{"formula": "SrPb3O4", "sg": "I4mm", "xc": "r2SCAN", "mean atomic volume [Å³ per atom]": 20}
{"formula": "TiPt2S3Se3", "sg": "Cm", "xc": "rVV10", "remark": "without LO-TO splitting", "ω_max(Γ) [cm⁻¹]": 377}
{"formula": "Ta5WLi4", "sg": "Cmmm", "xc": "PBEsol", "density of electronic states g(E) within roughly 0.4 eV on either side of the Fermi level [states/eV per atom]": 0.749, "isotropic shear modulus μ (Hill approximation) [GPa]": 36.84, "isotropic Young's modulus in the Voigt–Reuss–Hill (VRH) scheme [GPa]": 94.32, "maximum zone-centre vibrational frequency of the computational cell [cm⁻¹]": 415.1, "E_mix (ref. Ta3Li2 and W3Li2, both I4/mmm) [meV per atom]": -41.67, "polycrystalline Poisson's ratio ν (Hill average)": 0.280}
{"formula": "BaSrPb2Sb2O", "sg": "Imm2", "xc": "SevenNet-0 (machine-learned potential)", "remark": "doubtful: the cell and its end members may not have kept one structure", "E_mix (ref. BaSr3Sb2O and BaPb3Sb2O, both I4mm) [meV per atom]": -56.61}
{"formula": "HfPtZn2", "sg": "F-43m", "xc": "PBEsol", "lowest optical-branch frequency at the BZ center (negative for an imaginary mode) [cm⁻¹]": 111.2}
{"formula": "KTl2InF4", "sg": "Pm", "xc": "MS0", "mean atomic volume [Å³ per atom]": 21}
{"formula": "VNi2Ga", "sg": "P4/mmm", "xc": "PET-OMat-S (machine-learned potential)", "bulk modulus [GPa]": 174}
{"formula": "Hf2TiSeS5", "sg": "P1", "xc": "r²SCAN+D3(BJ)", "remark": "doubtful", "m_e* [m₀]": 0.69}
{"formula": "Cd3Zn4S6Se", "sg": "R3m", "xc": "PBEsol", "remark": "without LO-TO splitting", "ω_max(Γ) [cm⁻¹]": 337}
{"formula": "Ti2WB2", "sg": "P4/mbm", "xc": "revTPSS", "mean atomic volume [Å³ per atom]": 11}
{"formula": "Tl2PdHgBr6", "sg": "C2/m", "xc": "PBEsol0", "calculated direct gap E_g,dir [eV]": 3.174}
{"formula": "cubic perovskite yttrium orthoaluminate", "xc": "G0W0+BSE", "n(589 nm) with excitonic effects": 2.040, "measured": "YAlO3 (Pnma): refractive index 1.97 (mean index)"}
{"formula": "WRu2Ni", "sg": "P4/mmm", "case": "uniaxial strain ε = -2% along [001]", "xc": "r2SCAN", "length of lattice vector a [Å]": 3.852, "c lattice constant [Å]": 3.570, "density ρ [g/cm^3]": 13.94, "average nearest-neighbor distance ⟨d_NN⟩ [Å]": 2.626, "minimum first-shell distance around Ru [Å]": 2.626, "longest Ru bond length in the first coordination shell [Å]": 2.724}
{"formula": "K2MgI4", "sg": "I4/mmm", "xc": "LAK", "E_f [eV per atom]": -1.5}
{"formula": "SrCa3S4", "sg": "P4/mmm", "case": "-0.75% uniaxial strain along [110]", "xc": "HSE06", "mean atomic volume [Å³ per atom]": 24}
{"formula": "HfNb2Al", "sg": "P4/mmm", "xc": "optB88-vdW", "density of electronic states g(E) within roughly 0.2 eV on either side of the Fermi level [states/eV per atom]": 0.985, "average v_F [10⁵ m/s]": 3.034}